Calculated properties

| compound | symmetry | theory | result |
|---|---|---|---|
| AgCo4Hf | F-43m | r2SCAN meta-GGA | Hf magnetic moment -0.37 Bohr magnetons; Co magnetic moment 1.77 Bohr magnetons; Ag magnetic moment -0.05 Bohr magnetons |
| NaAgMnI4 | I-4 | r2SCAN+U+rVV10 | Mn magnetic moment 4.52 Bohr magnetons |
| YbF3 (ytterbium fluoride) | Pnma | r2SCAN meta-GGA | Yb magnetic moment 0.98 Bohr magnetons |
| NpCs6O6 | R-3 | r2SCAN+U | Np magnetic moment 1.09 Bohr magnetons; O magnetic moment -0.05 Bohr magnetons |
| Rb2Co(H2P2O7)2·2H2O | P-1 | r2SCAN+U | Co magnetic moment 2.65 Bohr magnetons |
| CaYB2O6 | R-3 | r2SCAN meta-GGA | O magnetic moment 0.11 Bohr magnetons |
| CrSbSe | P2_13 | r2SCAN meta-GGA | Cr magnetic moment 3.03 Bohr magnetons; Sb magnetic moment -0.15 Bohr magnetons; Se magnetic moment -0.08 Bohr magnetons |
| Zr4EuS8 | R-3m | r2SCAN meta-GGA | Eu magnetic moment 6.69 Bohr magnetons |
| Rh2TiP12 | C2/c | r2SCAN meta-GGA | Ti magnetic moment 0.38 Bohr magnetons |
| Sn2NpKCl8 | P-1 | r2SCAN+rVV10 | Np magnetic moment 3.69 Bohr magnetons |
| Cu2Hf3Sc | P4mm | r2SCAN meta-GGA | Sc magnetic moment 0.06 Bohr magnetons |
| PuCe3Ca4N8 | R-3m | r2SCAN meta-GGA | Ce magnetic moment 0.05 Bohr magnetons; Pu magnetic moment 3.62 Bohr magnetons |
| PaP2S6 | P4_2/m | r2SCAN+rVV10 | Pa magnetic moment 0.92 Bohr magnetons |
| Ac2CeRb3Se6 | C2/m | r2SCAN+rVV10 | Ce magnetic moment 1.02 Bohr magnetons |
| InPt9Mn2 | P4/mmm | r2SCAN meta-GGA | Mn magnetic moment 4.06 Bohr magnetons |
| FeCoCs2S4 | Fddd | r2SCAN+rVV10 | Co magnetic moment -2.17 Bohr magnetons; Fe magnetic moment 3.21 Bohr magnetons |
| GaZnIrNi | F-43m | r2SCAN meta-GGA | Ni magnetic moment 0.11 Bohr magnetons; Ir magnetic moment 0.03 Bohr magnetons |
| AlPd5Mn2 | Pbam | r2SCAN meta-GGA | Mn magnetic moment 4.16 Bohr magnetons; Al magnetic moment -0.05 Bohr magnetons |
| La2Co14B | P42/mnm | r2SCAN meta-GGA | B magnetic moment -0.09 Bohr magnetons |
| CrBiNa2F8 | Cmmm | r2SCAN+U | Cr magnetic moment 2.38 Bohr magnetons |
| CeSrLiCl6 | P-31c | r2SCAN+U | Ce magnetic moment 0.99 Bohr magnetons |
| CuNi2(PO4)2 | P21/c | r2SCAN+U | Cu magnetic moment -0.70 Bohr magnetons; Ni magnetic moment 1.71 Bohr magnetons |
| MnAgO3 | Im-3 | r2SCAN+U | Mn magnetic moment 3.15 Bohr magnetons; O magnetic moment -0.04 Bohr magnetons |
| AlGa2Y2 | Immm | r2SCAN meta-GGA | Y magnetic moment 0.10 Bohr magnetons |
| CsLaVSe4 | P21/m | r2SCAN+rVV10 | V magnetic moment 0.94 Bohr magnetons |
| Sn3Sc2Y3 | P6_3/mcm | r2SCAN meta-GGA | Y magnetic moment 0.05 Bohr magnetons; Sc magnetic moment 0.15 Bohr magnetons |
| UMgRbCl6 | P-31c | r2SCAN+U | U magnetic moment 2.72 Bohr magnetons |
| Rb2PuZrTe4 | P2/m | r2SCAN+rVV10 | Pu magnetic moment 5.13 Bohr magnetons; Zr magnetic moment 0.45 Bohr magnetons |
| NpSr2O4 | Pbam | r2SCAN+U | Np magnetic moment 2.58 Bohr magnetons |
| CrCoRbF6 | C2/m | r2SCAN+U | Co magnetic moment 2.63 Bohr magnetons |
| Cr2Ag5Cl12 | C2/m | r2SCAN+U | Cr magnetic moment 2.76 Bohr magnetons |
| Ir5CoCr2 | Amm2 | r2SCAN meta-GGA | Co magnetic moment -1.94 Bohr magnetons |